PbFCl-type CaBrF (P4/nmm)
functional: r2SCAN+rVV10
bulk modulus: 33 GPa